DFT results

[r2SCAN+rVV10 with HSE06 band edges] delta-GeS2 [I41/acd], Al on Ge's site (remark: further charges may be stable): unpaired-electron count n_unp at a net charge of 0 = 1, unpaired-electron count n_unp at a net charge of -1 = 0.00
[r2SCAN with HSE06 band edges] zinc oxide, nitrogen interstitial (N_i) (remark: further charges may be stable): unpaired-electron count n_unp at a net charge of +3 = 0.00, unpaired-electron count n_unp at a net charge of +1 = 2, unpaired-electron count n_unp at a net charge of 0 = 1
[r2SCAN with HSE06 band edges] MgGeTeO6 [P-31c], N on O's site: unpaired-electron count n_unp at a net charge of +3 = 0.00, unpaired-electron count n_unp at a net charge of +2 = 1, unpaired-electron count n_unp at a net charge of +1 = 0.00, unpaired-electron count n_unp at a net charge of 0 = 1, unpaired-electron count n_unp at a net charge of -1 = 0.00
[r2SCAN with HSE06 band edges] BaGaNdO4 [P212121], gallium vacancy (V_Ga) (remark: further charges may be stable): unpaired-electron count n_unp at a net charge of +1 = 0.00, unpaired-electron count n_unp at a net charge of 0 = 1, unpaired-electron count n_unp at a net charge of -1 = 0.00, unpaired-electron count n_unp at a net charge of -2 = 1, unpaired-electron count n_unp at a net charge of -3 = 0.00
[r2SCAN with HSE06 band edges] LiAlSi2O6 [C2/c], B on Si's site (remark: further charges may be stable): unpaired-electron count n_unp at a net charge of +2 = 1, unpaired-electron count n_unp at a net charge of 0 = 1, unpaired-electron count n_unp at a net charge of -1 = 0.00
[r2SCAN+rVV10 with HSE06 band edges] AgAlSe4Si [I-4], fluorine replacing selenium (F_Se): unpaired-electron count n_unp at a net charge of +1 = 0.00, unpaired-electron count n_unp at a net charge of 0 = 1, unpaired-electron count n_unp at a net charge of -1 = 0.00
[r2SCAN with HSE06 band edges] Ca2O8Zr3 [C2/m], lanthanum replacing calcium (La_Ca) (remark: further charges may be stable): unpaired-electron count n_unp at a net charge of +1 = 0.00, unpaired-electron count n_unp at a net charge of 0 = 1
[r2SCAN with HSE06 band edges] Ag2S4SiZn [Pmn21], zinc on the silicon site (Zn_Si): unpaired-electron count n_unp at a net charge of 0 = 2, unpaired-electron count n_unp at a net charge of -1 = 1, unpaired-electron count n_unp at a net charge of -2 = 0.00
[r2SCAN with HSE06 band edges] MgN5O2P3Sr [P21/c], magnesium vacancy (V_Mg) (remark: further charges may be stable): unpaired-electron count n_unp at a net charge of -1 = 1, unpaired-electron count n_unp at a net charge of -2 = 0.00
[r2SCAN+rVV10 with HSE06 band edges] Mg2SeTe [I-42d], bromine replacing selenium (Br_Se): unpaired-electron count n_unp at a net charge of +1 = 0.00, unpaired-electron count n_unp at a net charge of 0 = 1
[r2SCAN with HSE06 band edges] Lu2O5Zr [Cmcm], lutetium interstitial (Lu_i): unpaired-electron count n_unp at a net charge of +3 = 0.00, unpaired-electron count n_unp at a net charge of +1 = 0.00, unpaired-electron count n_unp at a net charge of 0 = 1, unpaired-electron count n_unp at a net charge of -1 = 2
[r2SCAN with HSE06 band edges] NaBa4Sb3O12 [Im-3m], Na on Sb's site: unpaired-electron count n_unp at a net charge of +1 = 3, unpaired-electron count n_unp at a net charge of 0 = 0.00, unpaired-electron count n_unp at a net charge of -1 = 1, unpaired-electron count n_unp at a net charge of -2 = 2, unpaired-electron count n_unp at a net charge of -3 = 1, unpaired-electron count n_unp at a net charge of -4 = 0.00
[r2SCAN with HSE06 band edges] BaCa2MgSi2O8 [P-3], K on Ba's site (remark: further charges may be stable): unpaired-electron count n_unp at a net charge of 0 = 1, unpaired-electron count n_unp at a net charge of -1 = 0.00
[r2SCAN with HSE06 band edges] IrSbTe [P213], iridium vacancy (V_Ir): unpaired-electron count n_unp at a net charge of 0 = 1, unpaired-electron count n_unp at a net charge of -1 = 0.00, unpaired-electron count n_unp at a net charge of -2 = 1
[r2SCAN with HSE06 band edges] Ba2C6CaN6O6 [R-3], silicon replacing nitrogen (Si_N): unpaired-electron count n_unp at a net charge of +3 = 0.00, unpaired-electron count n_unp at a net charge of +2 = 1, unpaired-electron count n_unp at a net charge of +1 = 0.00, unpaired-electron count n_unp at a net charge of 0 = 1, unpaired-electron count n_unp at a net charge of -1 = 0.00
[r2SCAN+rVV10 with HSE06 band edges] Ba4Sb4Ti [P42/nmc], potassium replacing barium (K_Ba): unpaired-electron count n_unp at a net charge of 0 = 1, unpaired-electron count n_unp at a net charge of -1 = 0.00